Simulation summary

free-standing (110) slab of tetragonal (P42/nmc) HfO2 with 6 cation layers, indexed in a 3.6 × 3.6 × 5.2 Å basis, double-sided HF adsorption, 1 per side per 26 Å² cell / HSE06 on r²SCAN+rVV10 geometries (remark: not checked against measurements; it may have no barrier to the lower form; only metastable) / surface energy (mean of both faces, relative to the crystal and free HF at 0 K) 0.5 J/m² / energy relative to the bulk monoclinic (P21/c) phase and free HF at 0 K 290.5 meV per cation
a free-standing (001) film of 6 cation layers cut from monoclinic (P21/c) ZrO2, 1×2 cell, bare / LDA on r²SCAN+rVV10 geometries (remark: not checked against measurements) / surface energy (mean of both faces) 1.7 J/m² / energy relative to the bulk monoclinic (P21/c) phase 477.9 meV per cation / magnitude of the difference between its faces' vacuum levels 0.00 eV
free-standing (011) slab of polar orthorhombic (Pca21) Hf0.5Zr0.5O2 with 8 cation layers, c as the polar axis, Hf layers alternating with Zr layers, 37 Å² surface cell with 1 H⁺ bound to the negative side and 1 NH2⁻ to the positive side / one-shot HSE06 on r²SCAN+rVV10 orbitals and geometries (remark: not checked against measurements) / surface energy (mean of both faces, relative to the crystal and free NH3 at 0 K) 1.2 J/m² / energy relative to the bulk monoclinic (P21/c) phase and free NH3 at 0 K 421.7 meV per cation / energy of the crystal that it was cut from relative to the bulk monoclinic (P21/c) phase 66.1 meV per cation